Simulation summary

r2SCAN+SOC predicts that the (010) surface of BaAu2SnS4 in I222 (7.7 Å film) has an electron affinity of 4.1 eV. LDA predicts that a two-dimensional (2D) nanosheet of copper monoiodide in P-3m1, #164 (1 layer) has an electron affinity of 3.1 eV. In experiments on CuI (F-43m), the electron affinity is 2.1 eV. LDA predicts that the (100) surface plane of InSb2Se in P-1, #2 (8.0 Å film) has an electron affinity of 4.7 eV. r2SCAN+rVV10 predicts that the (100) surface plane of Al3AsSb2 in I-4m2, #119 (8.5 Å film) has an electron affinity of 4.1 eV. r2SCAN+D3(BJ)-ATM predicts that S substituting for O (site 2 of 2) in a sheet of ScOI (1 in 8) (remark: doubtful) has an electron affinity of 3.8 eV. GGA-PBEsol gives the (11-20) surface plane of ordered LiMg0.5Zn0.5N in R3m, #160 (5.2 Å film) an electron affinity of 3.0 eV. LDA gives a two-dimensional (2D) nanosheet of Bi3InSb2Te9 (remark: doubtful) an electron affinity of 4.8 eV. GGA-PBEsol gives the (110) surface plane of WAlO4 in C2/m, #12 (9.7 Å film) an electron affinity of 4.4 eV. r²SCAN predicts that a two-dimensional (2D) nanosheet of WSTe in Pmma, #51 (3 layers) has an electron affinity of 3.8 eV. HSE06 gives a thin (100)-oriented layer of BaGaAlTe4 (about 8 Å thick (on the ordered crystal's own axes), with S for the outermost Te) an electron affinity of 2.9 eV. r²SCAN predicts that Te substituting for S (next to 1 Sn and 2 Ti) in a sheet of Hf2Ti2SnS10 (1 in 30) has an electron affinity of 5.6 eV. GGA-PBEsol predicts that the (100) surface of RhAsP in P21 (16.2 Å film) has an electron affinity of 5.1 eV. HSE06 predicts that the (001) surface plane of LaIn3Bi2 in C2/c, #15 (4.6 Å film) has an electron affinity of 4.0 eV. vdW-DF-cx predicts that a two-dimensional (2D) nanosheet of ordered Hf0.6Zr0.2Ti0.2Se2 has an electron affinity of 5.4 eV. HSE06 predicts that the (110) surface plane of Al2GeSe in I-42d, #122 (4.1 Å film) has an electron affinity of 3.6 eV. OFR2 gives a two-dimensional (2D) nanosheet of Lu2CAt2 in P-3m1, #164 (3 layers) an electron affinity of 4.0 eV. r²SCAN predicts that the (001) surface plane of ScAgSe2 in P2_12_12_1, #19 (13.1 Å film) has an electron affinity of 5.0 eV. LDA predicts that the (11-20) surface plane of SrMg2F6 in P-31m, #162 (7.9 Å film) has an electron affinity of 2.3 eV. BEEF-vdW gives the (11-20) surface plane of Sr2SbBr in R-3m, #166 (4.7 Å film) an electron affinity of 3.1 eV. PBEsol+D3(BJ) predicts that the (11-20) surface plane of ordered In0.5Al0.5P0.5Sb0.5 in P3m1, #156 (10.6 Å film) has an electron affinity of 3.8 eV. HISS gives the (001) surface plane of Fr5HF4 in I4/m, #87 (9.2 Å film) an electron affinity of 0.6 eV. HSE03 predicts that a Si atom occupying a B lattice site in a sheet of boron monoselenide (1 in 32) (remark: doubtful) has an electron affinity of 3.0 eV. r2SCAN+D4 gives a two-dimensional (2D) nanosheet of Po3Bi2 in R-3m, #166 (3 layers) an electron affinity of 4.6 eV. SG4 predicts that the (001) surface plane of ordered Ge0.75Si0.25 in P2_1/m, #11 (13.0 Å film, hydrogen-capped) has an electron affinity of 3.8 eV.